- pristine Ru(0001) against a methylated amorphous SiO2 model of SiOCH bearing 2.8 Si-CH3 and 1.4 OH groups per nm², initial uptake of (2,4-dimethylpentadienyl)(ethylcyclopentadienyl)ruthenium after the inhibitor trimethoxy(propyl)silane (100 Pa; a layer with a one-molecule gap in each cell wherever it stays), precursor pressure at the surface 10 Pa: transition-state theory on optB88-vdW//r2SCAN+rVV10 (no better than guessing on published processes) (remark: r2SCAN+rVV10 missed its lab check on sticking probabilities; first steps on ideal surfaces, not a film's selectivity; one patch of a glass that a learned potential made; the slab may have a lower form; this approach missed its lab check on selectivity; uptake on SiOCH may be too low) log10 of the uptake rate on Ru(0001) over that on SiOCH (250 °C) 7.7, log10 of the uptake rate on Ru(0001) over that on SiOCH (350 °C) 6.8